Calculated properties

Compound & Space group & Case & Method & Remark & Result \\
\hline
alpha-Al₂O₃ & R3̄c, rhombohedral & Ga replacing Al & DFT-r2SCAN & some electrons of Ga_Al(-2) may be the host's own & metastable (-1/-2) double acceptor level above the valence band 6.47 eV \\
monoclinic HfO₂ & P2₁/c, monoclinic & defect pair of N replacing O and Lu replacing Hf & DFT-r2SCAN & the host may rearrange around Lu_Hf–N_O(+1) & metastable (+1/0) donor level above the valence band 1.48 eV \\
β-Ga₂O₃ & C2/m, monoclinic & defect pair of a vacancy on the O sublattice and Li replacing Ga & DFT-HSE06 & - & metastable (-1/-2) double acceptor level above the valence band 2.89 eV; metastable (-1/-2) double acceptor level below the conduction band 1.30 eV \\
HfSiO4 & I41/amd & Hf vacancy & PBE0 & v_Hf(-4) may not be converged & metastable (-3/-4) transition level above the valence band 2.35 eV \\
GaN & - & defect pair of the F interstitial and P replacing N & DFT-HSE06 & - & metastable (0/-1) acceptor level above the valence band 1.22 eV; metastable (0/-1) acceptor level below the conduction band 1.98 eV \\
HfZrO4 & Pc & Sr on Hf's site next to interstitial H, an ordered alloy & DFT-HSE06 & the host may rearrange around Sr_Hf–H_i(+1) & metastable (+1/0) donor level above the valence band 1.31 eV; metastable (+1/0) donor level below the conduction band 4.28 eV \\
α-quartz GeO2 & P3121 & vacancy of O next to interstitial H & DFT-HSE06 & - & metastable (+2/+1) double donor level above the valence band 1.39 eV; metastable (+2/+1) double donor level below the conduction band 4.08 eV; metastable (+1/0) donor level above the valence band 4.81 eV; metastable (+1/0) donor level below the conduction band 0.65 eV; metastable (0/-1) acceptor level above the valence band 4.54 eV; metastable (0/-1) acceptor level below the conduction band 0.93 eV \\
alpha-quartz SiO2 & P3221 & C on O's site & PBE0 & - & metastable (+2/+1) double donor level above the valence band 2.62 eV; metastable (+1/0) donor level above the valence band 2.08 eV \\
monoclinic O₂Zr & P2₁/c, monoclinic & defect pair of Ca replacing Zr and Al replacing Zr & DFT-HSE06 & - & metastable (-2/-3) triple acceptor level above the valence band 1.70 eV; metastable (-2/-3) triple acceptor level below the conduction band 3.50 eV \\
4H-CSi & - & defect pair of the H interstitial and O replacing C & DFT-HSE06 & - & metastable (+3/+2) triple donor level above the valence band 1.45 eV; metastable (+3/+2) triple donor level below the conduction band 1.69 eV; metastable (+1/0) donor level above the valence band 2.92 eV; metastable (+1/0) donor level below the conduction band 0.22 eV; metastable (0/-1) acceptor level above the valence band 2.93 eV; metastable (0/-1) acceptor level below the conduction band 0.21 eV \\
beta-Si3N4 & P63/m & interstitial H next to interstitial O & PBE0 & the host may rearrange around H_i–O_i(-1) & metastable (0/-1) acceptor level above the valence band 1.59 eV \\
cubic O₃Y₂ & Ia3̄, cubic & defect pair of Zr replacing Y and Ge replacing Y & DFT-r2SCAN & - & metastable (+2/+1) double donor level above the valence band 2.96 eV; metastable (+1/0) donor level above the valence band 2.18 eV \\